With ωB97M-V without VV10//ωB97X-D3(BJ), we obtain for gaseous HfCl4(py) (name: tetrachloro(pyridine)hafnium) a dipole moment of 8.12 D. With scalar-relativistic r2SCAN, we obtain for an isolated neutral Co–Au atom pair (lowest state found, positive when the dipole vector (− to +) points toward Au) a net electric dipole at a pair distance of 0.8 Å of 0.87 D, a net electric dipole at a pair distance of 0.9 Å of 1.17 D, a net electric dipole at a pair distance of 1 Å of 2.74 D, a net electric dipole at a pair distance of 1.1 Å of 2.15 D, a net electric dipole at a pair distance of 1.2 Å of 0.02 D and a net electric dipole at a pair distance of 1.3 Å of 1.44 D. Calculations on gaseous Y(tBu)3 with PBE0-D3(BJ) yield a dipole moment of 1.73 D, an ε_HOMO of -5.35 eV, a calculated energy difference between the LUMO and the HOMO of 4.30 eV, an E_ZPE of 931.8 kJ mol⁻¹, a S°(298 K) of 602 J/(mol K) and a harmonic frequency of the strongest IR band of 2948 1/cm. Calculations on gaseous Si(vinyl)Cl2 (name: dichloro(vinyl)silicon) with ωB97M-V without VV10//ωB97X-D3(BJ) yield a dipole moment of 2.04 D. With rev-vdW-DF2, we obtain for gaseous Cd2I4, the dimer of CdI2 (from the crystal with space group P-3m1, 1 formula unit per primitive cell) a dipole moment of 0.00 D and a lowest harmonic vibrational frequency of 8 1/cm. With ωB97M-V without VV10//ωB97X-D3(BJ), we obtain for gaseous PtO(OH)2 (name: dihydroxooxoplatinum) a dipole moment of 2.14 D. Calculations on gaseous NbBr3 (name: niobium tribromide) with ωB97M-V without VV10//ωB97X-D3(BJ) yield a dipole moment of 0.93 D. With scalar-relativistic r2SCAN, we obtain for an isolated neutral Al–Ir atom pair (lowest state found, positive when the dipole vector (− to +) points toward Ir) a net electric dipole at a pair distance of 0.25 Å of -0.95 D, a net electric dipole at a pair distance of 0.3 Å of -2.67 D, a net electric dipole at a pair distance of 0.35 Å of -2.59 D, a net electric dipole at a pair distance of 0.4 Å of 0.87 D, a net electric dipole at a pair distance of 0.45 Å of 1.75 D and a net electric dipole at a pair distance of 0.5 Å of 1.78 D. With PBE0-D3(BJ), we obtain for gaseous B(GeH3)Cl2 a dipole moment of 0.35 D, an ε_HOMO of -8.29 eV, a calculated energy difference between the LUMO and the HOMO of 6.15 eV, an E_ZPE of 77.4 kJ mol⁻¹, a S°(298 K) of 351 J/(mol K) and a harmonic frequency of the strongest IR band of 946 1/cm. With PBE0-D3(BJ), we obtain for gaseous Sr(allyl)2 a dipole moment of 0.88 D, an ε_HOMO of -5.22 eV, a calculated energy difference between the LUMO and the HOMO of 4.11 eV, an E_ZPE of 355.6 kJ mol⁻¹, a S°(298 K) of 406 J/(mol K) and a harmonic frequency of the strongest IR band of 1582 1/cm. Calculations on gaseous AlClF2 with ωB97X-D3(BJ) yield a dipole moment of 0.44 D. Calculations on gaseous SiF3(NEtMe) with PBE0-D3(BJ) yield a dipole moment of 3.00 D, an ε_HOMO of -7.25 eV, a calculated energy difference between the LUMO and the HOMO of 6.96 eV, an E_ZPE of 318.1 kJ mol⁻¹, a S°(298 K) of 412 J/(mol K) and a harmonic frequency of the strongest IR band of 984 1/cm. With PBE0-D3(BJ), we obtain for gaseous WO2Cl2 an electric dipole moment of 1.99 D, an ε_HOMO of -9.70 eV, a calculated ε_LUMO − ε_HOMO of 6.40 eV, a ZPVE of 24.3 kJ mol⁻¹ and a S°(298 K) of 344 J/(mol K). Calculations on gaseous Al(CH3N(CH3)NH)Cl2 with ωB97X-D3(BJ) yield a dipole moment of 4.97 D. With ωB97M-V without VV10//ωB97X-D3(BJ), we obtain for gaseous TaF2 (name: tantalum difluoride) (remark: a ground state's spin is unsure) a dipole moment of 0.00 D. Calculations on gaseous Sn(O2CH) (name: (formato)tin) with ωB97M-V without VV10//ωB97X-D3(BJ) yield a dipole moment of 0.37 D. With PBE0-D3(BJ), we obtain for gaseous LaCp2F a dipole moment of 1.33 D, an ε_HOMO of -6.60 eV, a calculated energy difference between the LUMO and the HOMO of 5.15 eV, an E_ZPE of 440.9 kJ mol⁻¹, a S°(298 K) of 473 J/(mol K) and a harmonic frequency of the strongest IR band of 786 1/cm. Calculations on an isolated pair of neutral B and Al atoms (lowest electronic state found, positive if the Al end is positive) with scalar-relativistic r2SCAN yield a net electric dipole at a pair distance of 0.3 Å of -0.30 D, a net electric dipole at a pair distance of 0.35 Å of 0.07 D, a net electric dipole at a pair distance of 0.4 Å of 0.47 D, a net electric dipole at a pair distance of 0.45 Å of 0.80 D, a net electric dipole at a pair distance of 0.5 Å of 1.02 D and a net electric dipole at a pair distance of 0.6 Å of 1.24 D. With ωB97M-V without VV10//ωB97X-D3(BJ), we obtain for gaseous MoOCl(OMe) (name: chloro(methoxo)oxomolybdenum) a dipole moment of 3.70 D. Calculations on gaseous Mo(CO)5(PF3) (name: pentacarbonyl(trifluorophosphine)molybdenum) with ωB97M-V without VV10//ωB97X-D3(BJ) yield a dipole moment of 0.62 D. Calculations on gaseous Se(NEtMe)2 with PBE0-D3(BJ) yield a dipole moment of 1.84 D, an ε_HOMO of -6.10 eV, a calculated energy difference between the LUMO and the HOMO of 5.86 eV, an E_ZPE of 581.3 kJ mol⁻¹, a S°(298 K) of 466 J/(mol K) and a harmonic frequency of the strongest IR band of 2982 1/cm. Calculations on an isolated neutral Br–Sr atom pair (lowest state found, positive when the dipole vector (− to +) points toward Sr) with scalar-relativistic r2SCAN yield a net electric dipole at a pair distance of 0.3 Å of -1.16 D, a net electric dipole at a pair distance of 0.35 Å of -1.85 D, a net electric dipole at a pair distance of 0.4 Å of 0.73 D, a net electric dipole at a pair distance of 0.45 Å of 0.57 D, a net electric dipole at a pair distance of 0.5 Å of -0.82 D and a net electric dipole at a pair distance of 0.6 Å of 1.38 D. Calculations on an isolated neutral Y–Tl atom pair (lowest state found, positive when the dipole vector (− to +) points toward Tl) with scalar-relativistic r2SCAN yield a net electric dipole at a pair distance of 0.8 Å of -6.32 D, a net electric dipole at a pair distance of 0.9 Å of -6.51 D, a net electric dipole at a pair distance of 1 Å of -7.04 D, a net electric dipole at a pair distance of 1.1 Å of -7.68 D, a net electric dipole at a pair distance of 1.2 Å of -5.87 D and a net electric dipole at a pair distance of 1.3 Å of -5.93 D. Calculations on gaseous Cu(acac) (acac: acetylacetonato) with PBE0-D3(BJ) yield a dipole moment of 0.89 D, an ε_HOMO of -5.90 eV, a calculated energy difference between the LUMO and the HOMO of 4.65 eV, an E_ZPE of 295.5 kJ mol⁻¹, a S°(298 K) of 389 J/(mol K) and a harmonic frequency of the strongest IR band of 1438 1/cm.